Calculated properties

When Al(N(CH3)2)2(EtCp) adsorbed on Al-terminated NiAl(100) is calculated with rev-vdW-DF2 (remark: an adsorbate's ring lies on the surface, and has nearly left its metal; some starts fell apart, so it may be short-lived), the zero-point energy change on adsorption is 0 eV, the net Bader charge on the adsorbate is -2.96 e, the work function change on adsorption (one adsorbate per 1.49 nm²) is -0.62 eV and the highest harmonic wavenumber of the adsorbate is 3039 cm-1. We ran rev-vdW-DF2 on CH3CHCH2 adsorbed on the Si/Ti termination of Ti5Si3(0001) (remark: the program warned about an electronic state) and found that its zero-point energy change on adsorption is -0.02 eV, its net Bader charge on the adsorbate is -0.88 e, its work function change on adsorption (one adsorbate per 1.44 nm²) is -0.13 eV and its highest harmonic wavenumber of the adsorbate is 2992 cm-1. We ran rev-vdW-DF2 on SiBrI3/MoSi2(110) (tetragonal phase, Mo/Si-terminated) and found that its zero-point energy change on adsorption is 0 eV, its net Bader charge on the adsorbate is -0.62 e, its work function change on adsorption (one adsorbate per 1.25 nm²) is 0.57 eV and its highest harmonic wavenumber of the adsorbate is 359 cm-1. We ran rev-vdW-DF2 on O2(ads) on Ir(100) and found that its zero-point energy change on adsorption is 0.05 eV, its net Bader charge on the adsorbate is -0.67 e, its work function change on adsorption (one adsorbate per 1.19 nm²) is 0.15 eV and its highest harmonic wavenumber of the adsorbate is 688 cm-1. When AlI3 adsorbed on the Al-terminated Ni2Al3(10-11) surface is calculated with rev-vdW-DF2 (remark: some starts fell apart, so it may be short-lived), the zero-point energy change on adsorption is 0.01 eV, the net Bader charge on the adsorbate is -1.21 e, the work function change on adsorption (one adsorbate per 1.21 nm²) is 0.70 eV and the highest harmonic wavenumber of the adsorbate is 368 cm-1. We ran rev-vdW-DF2 on AlH2F/D0_23-ZrAl3(110) (Al-terminated) and found that its zero-point energy change on adsorption is 0.04 eV, its net Bader charge on the adsorbate is -1.08 e, its work function change on adsorption (one adsorbate per 1.47 nm²) is 0.28 eV and its highest harmonic wavenumber of the adsorbate is 1838 cm-1. When NH3 adsorbed on the Al/Ru termination of RuAl(110) is calculated with rev-vdW-DF2, the zero-point energy change on adsorption is 0.11 eV, the net Bader charge on the adsorbate is 0.12 e, the work function change on adsorption (one adsorbate per 1.01 nm²) is -0.85 eV and the highest harmonic wavenumber of the adsorbate is 3462 cm-1.